Calculated properties

GW (G0W0 from r²SCAN) gives Sr$_3$In$_2$P$_4$ in Pnnm a theoretical band gap of 1.5 eV.

r²SCAN gives Zr$_4$Fe$_3$Al$_{16}$ in P4/mmm a principal EFG component V$_{zz}$ at the Zr site of 3.01 ×10²¹ V/m², an asymmetry parameter of the electric field gradient at Zr of 0.15, a magnitude of e²qQ/h at the Zr site of 12.8 MHz and a highest Zr NQR frequency of 3.83 MHz.